Computed values

At the r2SCAN meta-GGA level, Ca2ZnO3 in Immm (at the lattice parameters of Sr2ZnO3) (remark: without LO-TO splitting) shows a highest optical phonon frequency at Γ of 529 cm⁻¹.

According to r2SCAN meta-GGA, LaLiSTe in R-3m (under biaxial strain of +1.5% in the (10-10) plane) (remark: without LO-TO splitting) has a highest optical phonon frequency at Γ of 302 cm⁻¹.

According to GGA-PBEsol, Cd4Hg2STe5 in P3m1 (under biaxial strain of +2% in the (0001) plane) (remark: without LO-TO splitting) has a highest optical phonon frequency at Γ of 258 cm⁻¹.

According to PET-OMat-S (machine-learned potential), ordered LaAg3Al0.5Ga1.5 in P-6m2 (at the lattice parameters of Sr2Ag6AlGa3) (remark: without LO-TO splitting) has a highest optical phonon frequency at Γ of 263 cm⁻¹.

According to HSE06 hybrid DFT, ScRuGa5 in P4/mmm (remark: without LO-TO splitting) has a highest optical phonon frequency at Γ of 276 cm⁻¹.

At the HSE06 hybrid DFT level, TiGa2Al3 in P-4m2 (remark: without LO-TO splitting) shows a highest optical phonon frequency at Γ of 335 cm⁻¹.

At the GGA-PBEsol level, AlBN2 in Pmc21 (-1.2% biaxial strain in the (100) plane) (remark: without LO-TO splitting) shows a highest optical phonon frequency at Γ of 1037 cm⁻¹.

At the r2SCAN meta-GGA level, SrPd2In in P63/mmc (-0.5% uniaxial strain along [11-20]) (remark: without LO-TO splitting) shows a highest optical phonon frequency at Γ of 186 cm⁻¹.

At the GGA-PBEsol level, Ti3Ta2NbCu3Ru3 in Cmm2 (remark: without LO-TO splitting) shows a highest optical phonon frequency at Γ of 291 cm⁻¹.

According to PET-OMat-S (machine-learned potential), WMnNiAl in F-43m (+1.5% shear strain between [001] and [110]) (remark: without LO-TO splitting) has a highest optical phonon frequency at Γ of 327 cm⁻¹.

At the PET-OMAD-S (machine-learned potential) level, ordered ZnSe0.125Te0.875 in P3m1 (remark: without LO-TO splitting) shows a highest optical phonon frequency at Γ of 217 cm⁻¹.

At the HSE06 hybrid DFT level, RuZn2 in P4/mmm (remark: without LO-TO splitting) shows a highest optical phonon frequency at Γ of 268 cm⁻¹.

At the SOGGA level, In4P2BiSb in P3m1 (remark: without LO-TO splitting) shows a highest optical phonon frequency at Γ of 309 cm⁻¹.

According to HSE06 hybrid DFT, La2YO3 in P-3m1 (-1.2% biaxial strain in the (0001) plane) (remark: without LO-TO splitting) has a highest optical phonon frequency at Γ of 398 cm⁻¹.

According to r2SCAN meta-GGA, AgGa3As2Te2 in P-4m2 (remark: without LO-TO splitting) has a highest optical phonon frequency at Γ of 258 cm⁻¹.

At the r2SCAN meta-GGA level, WFe2Ni in P4/mmm (remark: without LO-TO splitting) shows a highest optical phonon frequency at Γ of 278 cm⁻¹.

At the Stillinger-Weber (force field) level, Cd2HgS2Te in Imm2 (remark: without LO-TO splitting) shows a highest optical phonon frequency at Γ of 369 cm⁻¹.

At the HSE06 hybrid DFT level, CaAl2O4 in P2_1/m (under biaxial strain of +1.6% in the (001) plane, other dimensions fixed) (remark: without LO-TO splitting) shows a highest optical phonon frequency at Γ of 707 cm⁻¹.

According to SevenNet-l3i5 (machine-learned potential), Ga7P2N2Sb3 in R3m (remark: without LO-TO splitting) has a highest optical phonon frequency at Γ of 565 cm⁻¹.

At the r2SCAN meta-GGA level, La2O2Se in P-3m1 (pressure: 1 GPa) (remark: without LO-TO splitting) shows a highest optical phonon frequency at Γ of 394 cm⁻¹.

At the HSE06 hybrid DFT level, Zr2Te3SeCl4 in Cm (remark: without LO-TO splitting) shows a highest optical phonon frequency at Γ of 287 cm⁻¹.

According to HSE06 hybrid DFT, ZrRu2Sn in Fm-3m (under biaxial strain of +1% in the (001) plane) (remark: without LO-TO splitting) has a highest optical phonon frequency at Γ of 225 cm⁻¹.

At the GGA-PBEsol level, Ag2CdI4 in P-42m (remark: without LO-TO splitting) shows a highest optical phonon frequency at Γ of 146 cm⁻¹.

At the r2SCAN meta-GGA level, GaPS2Se2 in P1 (remark: without LO-TO splitting) shows a highest optical phonon frequency at Γ of 521 cm⁻¹.